Q: What does SCAN give for InGa<sub>3</sub>BAs<sub>5</sub> [#160] (at 8 GPa)?
A: The D(E) averaged from about 0.2 eV below to about 0.2 eV above E<sub>F</sub> is 0.025 states/eV per atom.

Task: estimate the PET-OMat-S (machine-learned potential) result for Rb2TiWN4 [I-4] (+1% biaxial strain in the (001) plane).
Answer: strain-induced change in total energy 0.926 meV/atom and average in-plane stress (σ<sub>xx</sub> + σ<sub>yy</sub>)/2 (tensile > 0) 0.765 GPa

Task: estimate the DFT-PBEsol result for Nb<sub>3</sub>GaN [#63].
Answer: Debye temperature from elastic constants 477.3 K

Task: estimate the DFT-PBEsol result for Ba3Fe2GeO9 [P-3m1] (on the lattice of Ba3Fe2SnO9).
Answer: D(E) averaged from about 0.4 eV below to about 0.4 eV above E<sub>F</sub> 0.228 states/eV per atom, spin polarization near the Fermi level 5.98 % and largest atomic spin magnetic moment 3.129 μ_B

Q: What does hybrid DFT (HSE06) give for Ta<sub>2</sub>V<sub>4</sub>FeIr [#6] (+0.5% uniaxial strain along [010])?
A: The calculated E<sub>g</sub> is 0.0 eV.

Task: estimate the HISS result for MnAu<sub>2</sub> [#139].
Answer: atomic volume 17 Å³ per atom

Q: What does hybrid DFT (HSE06) give for V6NiPd [Pm-3]?
A: The calculated E<sub>g</sub> is 0.0 eV.

Q: What does DFT (r2SCAN) give for W<sub>6</sub>AgSe<sub>8</sub> [#148] (on the lattice of Cr6AgSe8)?
A: The mean NN distance is 2.469 angstrom and the mean bond length between the W site and its 9 nearest neighbours is 2.617 angstrom.